Compound  Case  Theory  Remark  Result
Si₂H₆* → 2 SiH₃* over Ni–Si-terminated NiSi(111) bearing 1.7 CH₂CHCH₂ per nm²  1.16 nm² cell  harmonic transition-state theory on optB88-vdW//rev-vdW-DF2  the same calculation in rev-vdW-DF2 missed its lab check on clean surfaces' barriers; an adsorbed state may be short-lived; it may split as it lands; the saddle has no imaginary mode on a rigid slab; the surface itself rearranges; an earlier saddle may be higher  log₁₀ of the forward rate constant k_f (s⁻¹) at 200 °C 8.2; log₁₀ of the forward rate constant k_f (s⁻¹) at 300 °C 8.6; log₁₀ of the forward rate constant k_f (s⁻¹) at 400 °C 8.9
*MoO₂F₂ → *MoOF₂ + *O on Mo(110) predosed with fluorine to 10.7 atoms nm⁻²  1.12 nm² cell  harmonic transition-state theory on optB88-vdW//rev-vdW-DF2  the same calculation in rev-vdW-DF2 missed its lab check on clean surfaces' barriers; the layer rearranges into a higher form than its reference, and a lower one may exist; the layer has a lower arrangement that the search missed; only an estimate, as no saddle converged; may be too fast, as any rise to the separated fragments isn't counted  log₁₀ of the forward rate constant k_f (s⁻¹) at 200 °C 10.2; log₁₀ of the forward rate constant k_f (s⁻¹) at 300 °C 10.6; log₁₀ of the forward rate constant k_f (s⁻¹) at 400 °C 10.9
reaction Ru(CH2CHCHCH2)(PhEt)* + O* → Ru(CH2CHCHCH2)* + cyclo[C(CH2CH3)CH(O)CHCHCHCH]* on Ru(10-11)  PhEt: ethylbenzene  harmonic transition-state theory on RPBE//rev-vdW-DF2  an adsorbate's ring lies on the surface, and has nearly left its metal; a lower path, on which other bonds change too, may exist; further bonds break past the saddle  lg(k_f/s⁻¹) at 200 °C, site-normalised, unit coverages -17.2; lg(k_f/s⁻¹) at 300 °C, site-normalised, unit coverages -11.7; lg(k_f/s⁻¹) at 400 °C, site-normalised, unit coverages -7.8
reaction AlH3(N(CH3)3)* → AlH3* + N(CH3)3* on Al-terminated θ-CuAl2(001) precovered with 2.2 hfac per nm²  1.83 nm² cell, hfac: hexafluoroacetylacetonate  harmonic transition-state theory on optB88-vdW//rev-vdW-DF2  the same calculation in rev-vdW-DF2 missed its lab check on clean surfaces' barriers; the surface itself rearranges; the layer rearranges into a lower form than its reference; the layer has a lower arrangement that the search missed; counts from the reactant's rearranged layer; the search may have missed a lower arrangement of the layer; no saddle, and the path may rise further; may be too fast, as any rise to the separated fragments isn't counted  log₁₀ of the forward rate constant k_f (s⁻¹) at 200 °C 4.7; log₁₀ of the forward rate constant k_f (s⁻¹) at 300 °C 6.4; log₁₀ of the forward rate constant k_f (s⁻¹) at 400 °C 7.6
SiF₂N(CH₃)₂(a) → SiFN(CH₃)₂(a) + F(a) on Ti₅Si₃(0001)-Si/Ti  -  harmonic transition-state theory on optB88-vdW//rev-vdW-DF2  the same calculation in rev-vdW-DF2 missed its lab check on barriers; the program warned about an electronic state; the barrier may be too low, as DFT didn't follow the whole path  log₁₀ of the forward rate constant k_f (s⁻¹) at 200 °C 7.0; log₁₀ of the forward rate constant k_f (s⁻¹) at 300 °C 8.0; log₁₀ of the forward rate constant k_f (s⁻¹) at 400 °C 8.7; 300 °C reverse rate constant per site at unit coverages, log10(k/s⁻¹) 0.3
the reaction Al(C2H5)I* → AlI* + C2H5* on Al-terminated D023-ZrAl3(110)  -  harmonic transition-state theory on r2SCAN+rVV10//rev-vdW-DF2  the same calculation in rev-vdW-DF2 missed its lab check on barriers  log₁₀ of the forward rate constant k_f (s⁻¹) at 200 °C 7.5; log₁₀ of the forward rate constant k_f (s⁻¹) at 300 °C 8.4; log₁₀ of the forward rate constant k_f (s⁻¹) at 400 °C 8.9; 300 °C reverse rate constant per site at unit coverages, log10(k/s⁻¹) 11.7
reaction Ni(dmap)2* → Ni(dmap)* + dmap* on Al-terminated Ni2Al3(10-11)  dmap: 1-dimethylamino-2-propoxide  harmonic transition-state theory on optB88-vdW//rev-vdW-DF2  the same calculation in rev-vdW-DF2 missed its lab check on barriers  log₁₀ of the forward rate constant k_f (s⁻¹) at 200 °C 10.1; log₁₀ of the forward rate constant k_f (s⁻¹) at 300 °C 10.6; log₁₀ of the forward rate constant k_f (s⁻¹) at 400 °C 11.0; 300 °C reverse rate constant per site at unit coverages, log10(k/s⁻¹) 2.0; log10 of the reaction probability per incident gas molecule at 300 °C 0.0
dissociation of adsorbed CH₃NC(CH₂)N into adsorbed CH₂CN and CH₃N on Al/Cu-terminated η2-CuAl(001) (axis setting b < c < a)  -  harmonic transition-state theory on rev-vdW-DF2  this method missed its lab check on barriers; the barrier may be too low, as DFT didn't follow the whole path  log₁₀ of the forward rate constant k_f (s⁻¹) at 200 °C -1.7; log₁₀ of the forward rate constant k_f (s⁻¹) at 300 °C 1.1; log₁₀ of the forward rate constant k_f (s⁻¹) at 400 °C 3.0; 300 °C reverse rate constant per site at unit coverages, log10(k/s⁻¹) 3.8
reaction Rh(EtCp)(cod)* → Rh(cod)* + (EtCp)* on Rh(211)  cod: 1,5-cyclooctadiene  harmonic transition-state theory on rev-vdW-DF2  this method missed its lab check on barriers; an adsorbate's ring lies on the surface, and has nearly left its metal; the barrier may be far too high, as the path may not begin at the reactant's lowest pose  log₁₀ of the forward rate constant k_f (s⁻¹) at 200 °C 8.8; log₁₀ of the forward rate constant k_f (s⁻¹) at 300 °C 9.6; log₁₀ of the forward rate constant k_f (s⁻¹) at 400 °C 10.1
reaction Sc(cyclo[CCHCHCHCH])CpCl* → ScCpCl* + cyclo[CCHCHCHCH]* on Al/Sc-terminated Al3Sc(111)  -  harmonic transition-state theory on rev-vdW-DF2  this method missed its lab check on barriers; an adsorbate's ring lies on the surface, and has nearly left its metal  log₁₀ of the forward rate constant k_f (s⁻¹) at 200 °C 5.6; log₁₀ of the forward rate constant k_f (s⁻¹) at 300 °C 6.9; log₁₀ of the forward rate constant k_f (s⁻¹) at 400 °C 7.7
elementary step CH₃N(CH)CH* → CH₃NCH* + CH* on RuAl(110) with mixed Al/Ru termination  -  harmonic transition-state theory on RPBE//rev-vdW-DF2  -  log₁₀ of the forward rate constant k_f (s⁻¹) at 200 °C 6.5; log₁₀ of the forward rate constant k_f (s⁻¹) at 300 °C 7.6; log₁₀ of the forward rate constant k_f (s⁻¹) at 400 °C 8.4; 300 °C reverse rate constant per site at unit coverages, log10(k/s⁻¹) -0.3
surface reaction ZrCl₄* + SiCl₃* → ZrCl₃* + SiCl₄* on the Si-terminated ZrSi₂(021) surface (axes c < a < b)  -  harmonic transition-state theory on RPBE//rev-vdW-DF2  close to its periodic image, so may depend on the cell's size; a lower path, on which other bonds change too, may exist; further bonds break past the saddle  lg(k_f/s⁻¹) at 200 °C, site-normalised, unit coverages -5.6; lg(k_f/s⁻¹) at 300 °C, site-normalised, unit coverages -2.4; lg(k_f/s⁻¹) at 400 °C, site-normalised, unit coverages -0.2; 300 °C reverse rate constant per site at unit coverages, log10(k/s⁻¹) -0.3
CH₃CH(CH₃)OH* dissociation into CH₃CH(CH₃)O* + H* on the Ir(111) surface at an acac coverage of 3.1 nm⁻²  1.61 nm² cell, acac: acetylacetonate  harmonic transition-state theory on r2SCAN+rVV10//rev-vdW-DF2  the same calculation in rev-vdW-DF2 missed its lab check on clean surfaces' barriers; the layer has a lower arrangement that the search missed; the search may have missed a lower arrangement of the layer; may be too fast, as any rise to the separated fragments isn't counted  log₁₀ of the forward rate constant k_f (s⁻¹) at 200 °C 3.5; log₁₀ of the forward rate constant k_f (s⁻¹) at 300 °C 5.1; log₁₀ of the forward rate constant k_f (s⁻¹) at 400 °C 6.2; log10(s_r) at 300 °C, with s_r the reactive sticking coefficient without blocking by the layer -6.4
reaction TiCpCl3* → TiCpCl2* + Cl* on Al-terminated Al3Ti(110) precovered with 5.0 C2H5 per nm²  1.4 nm² cell  harmonic transition-state theory on optB88-vdW//rev-vdW-DF2  the same calculation in rev-vdW-DF2 missed its lab check on clean surfaces' barriers; the program warned about an electronic state; the layer rearranges into a higher form than its reference, and a lower one may exist; may be too fast, as any rise to the separated fragments isn't counted  log₁₀ of the forward rate constant k_f (s⁻¹) at 200 °C 6.4; log₁₀ of the forward rate constant k_f (s⁻¹) at 300 °C 7.6; log₁₀ of the forward rate constant k_f (s⁻¹) at 400 °C 8.4; log10(s_r) at 300 °C, with s_r the reactive sticking coefficient without blocking by the layer -4.5
HfHCl₂(a) → HfCl₂(a) + H(a) on HfN(100)-Hf/N  -  harmonic transition-state theory on optB88-vdW//rev-vdW-DF2  the same calculation in rev-vdW-DF2 missed its lab check on barriers  log₁₀ of the forward rate constant k_f (s⁻¹) at 200 °C 5.7; log₁₀ of the forward rate constant k_f (s⁻¹) at 300 °C 7.0; log₁₀ of the forward rate constant k_f (s⁻¹) at 400 °C 7.9; 300 °C reverse rate constant per site at unit coverages, log10(k/s⁻¹) 9.1
reaction Ni(tmeda)(CH3)Cl* → Ni(tmeda)Cl* + CH3* on Ni(111)  tmeda: tetramethylethylenediamine  harmonic transition-state theory on optB88-vdW//rev-vdW-DF2  the same calculation in rev-vdW-DF2 missed its lab check on barriers; the barrier may be far too high, as the path may not begin at the reactant's lowest pose; the saddle is mainly another motion than the bond's breaking; further bonds break past the saddle  log₁₀ of the forward rate constant k_f (s⁻¹) at 200 °C 5.5; log₁₀ of the forward rate constant k_f (s⁻¹) at 300 °C 6.7; log₁₀ of the forward rate constant k_f (s⁻¹) at 400 °C 7.6; 300 °C reverse rate constant per site at unit coverages, log10(k/s⁻¹) -2.0
dissociation of adsorbed Si₃H₈ into adsorbed SiH₃SiH₂SiH₂ and adsorbed H on Ni-terminated δ-Ni₂Si(100), axes ordered b < a < c, at a CH₂CHCH₂ precoverage of 2.9 nm⁻²  1.05 nm² cell  harmonic transition-state theory on optB88-vdW//rev-vdW-DF2  the same calculation in rev-vdW-DF2 missed its lab check on clean surfaces' barriers; the layer rearranges into a higher form than its reference, and a lower one may exist; an adsorbate has partly split; it may split as it lands  log₁₀ of the forward rate constant k_f (s⁻¹) at 200 °C 9.5; log₁₀ of the forward rate constant k_f (s⁻¹) at 300 °C 10.1; log₁₀ of the forward rate constant k_f (s⁻¹) at 400 °C 10.6
reaction Si2H6* → 2 SiH3* on Co/Si-terminated CoSi(100) precovered with 2.6 acac per nm²  1.56 nm² cell, acac: acetylacetonate  harmonic transition-state theory on RPBE//rev-vdW-DF2  the surface itself rearranges; the layer rearranges into a higher form than its reference, and a lower one may exist; it may split as it lands; the barrier may be too high, as the path starts above the reactants' lowest state; the reactant is unbound in this method, so this means little  log₁₀ of the forward rate constant k_f (s⁻¹) at 200 °C 5.0; log₁₀ of the forward rate constant k_f (s⁻¹) at 300 °C 6.4; log₁₀ of the forward rate constant k_f (s⁻¹) at 400 °C 7.4
H transfer to the surface (Ti(CH₃)Cl₃* → Ti(CH₂)Cl₃* + H*) on the Si-terminated C54-TiSi₂(111) slab with a preadsorbed Si adlayer of 8.8 atoms nm⁻²  1.36 nm² cell  harmonic transition-state theory on RPBE//rev-vdW-DF2  only an estimate, as no saddle converged; may be too fast, as any rise to the separated fragments isn't counted; the reactant is unbound in this method, so this means little  log₁₀ of the forward rate constant k_f (s⁻¹) at 200 °C 3.1; log₁₀ of the forward rate constant k_f (s⁻¹) at 300 °C 4.6; log₁₀ of the forward rate constant k_f (s⁻¹) at 400 °C 5.6
dissociation of adsorbed CCHCHCHCHC into adsorbed CCHCHCCHC and H on Mo/Si-terminated tetragonal MoSi₂(110)  -  harmonic transition-state theory on rev-vdW-DF2  this method missed its lab check on barriers; the barrier may be too low, as DFT didn't follow the whole path  log₁₀ of the forward rate constant k_f (s⁻¹) at 200 °C 4.4; log₁₀ of the forward rate constant k_f (s⁻¹) at 300 °C 5.9; log₁₀ of the forward rate constant k_f (s⁻¹) at 400 °C 7.0; 300 °C reverse rate constant per site at unit coverages, log10(k/s⁻¹) 5.5
reaction Ni(Me-amd)2* → Ni(Me-amd)* + Me-amd* on Al/Ni-terminated NiAl(110) precovered with 2.4 Me-amd per nm²  1.64 nm² cell, Me-amd: N,N'-dimethylacetamidinate  harmonic transition-state theory on optB88-vdW//rev-vdW-DF2  the same calculation in rev-vdW-DF2 missed its lab check on clean surfaces' barriers; an adsorbed state may be short-lived; the barrier may be far too high, as the path may not begin at the reactant's lowest pose; the saddle has no imaginary mode on a rigid slab; may be too fast, as any rise to the separated fragments isn't counted  log₁₀ of the forward rate constant k_f (s⁻¹) at 200 °C 8.4; log₁₀ of the forward rate constant k_f (s⁻¹) at 300 °C 9.4; log₁₀ of the forward rate constant k_f (s⁻¹) at 400 °C 10.2
IrF₆* scission to IrF₅* + F* on Si-terminated IrSi (011) (axis convention b < a < c) precovered by 19.1 Ir nm⁻²  1.57 nm² cell  harmonic transition-state theory on r2SCAN+rVV10//rev-vdW-DF2  the same calculation in rev-vdW-DF2 missed its lab check on clean surfaces' barriers; the surface itself rearranges; may be too fast, as any rise to the separated fragments isn't counted  log₁₀ of the forward rate constant k_f (s⁻¹) at 200 °C 9.8; log₁₀ of the forward rate constant k_f (s⁻¹) at 300 °C 10.3; log₁₀ of the forward rate constant k_f (s⁻¹) at 400 °C 10.7; log10 of the reaction probability per incident gas molecule at 300 °C 0.0
elementary step SiH₂I₂* → SiH₂I* + I* on the I-precovered (6.3 per nm²) Si-terminated CoSi₂(111) surface  1.12 nm² cell  harmonic transition-state theory on RPBE//rev-vdW-DF2  the layer has a lower arrangement that the search missed; a lower path may have been missed; the reactant is unbound in this method, so this means little  log₁₀ of the forward rate constant k_f (s⁻¹) at 200 °C -6.8; log₁₀ of the forward rate constant k_f (s⁻¹) at 300 °C -3.5; log₁₀ of the forward rate constant k_f (s⁻¹) at 400 °C -1.1
the reaction CHCHCHC* → CCHCHC* + H* on Pt(111)  -  harmonic transition-state theory on optB88-vdW//rev-vdW-DF2  the same calculation in rev-vdW-DF2 missed its lab check on barriers  log₁₀ of the forward rate constant k_f (s⁻¹) at 200 °C 6.5; log₁₀ of the forward rate constant k_f (s⁻¹) at 300 °C 7.6; log₁₀ of the forward rate constant k_f (s⁻¹) at 400 °C 8.4; 300 °C reverse rate constant per site at unit coverages, log10(k/s⁻¹) 7.1